DFT results

InAlPSb [R3m] was studied in GGA-PBEsol, where its ΔHf equals -0.12 eV/atom.
Within PET-OMat-S (machine-learned potential), Ta2Se3 [P2_1/m, monoclinic] (-3% (010) biaxial strain) is found to have an E_strained − E_unstrained of 18.41 meV atom⁻¹ and a mean in-plane stress (negative in compression) of -4.976 GPa.